Computed values

Q: What does r2SCAN+rVV10 give for CsKVS3 [C2/m]?
A: The nearest-neighbour V–S distance is 2.14 angstrom, the nearest-neighbour K–S distance is 3.17 angstrom and the nearest-neighbour Cs–S distance is 3.44 angstrom.

Task: estimate the r2SCAN meta-GGA result for Ca2Sc2Ge2O [I4/mmm].
Answer: O 2p orbital occupancy per atom 5.0 and centroid of the occupied O 2p PDOS (EF = 0) -6.13 eV